{"compound": "O dangling bond (backed by one Si) with added OH near the interface of SiO2 on Si(001)", "system": "depth in a-SiO2 = 4.0 Å, relative to interface 1", "method": "HISS", "remark": "one site in one model; shallow levels aren't counted; a lower structure may be missing", "stable charge across the gap of Si [e]": 0.00}
{"compound": "Si dangling bond (backed by two N and one O) with added NH2 near the interface of Si4O5N2 on Si(001)", "system": "depth in a-Si4O5N2 = 1.9 Å, relative to interface 1", "method": "DFT (r2SCAN)", "remark": "one site in one model; shallow levels aren't counted; a lower structure may be missing", "stable charge across the gap of Si [e]": 0.00}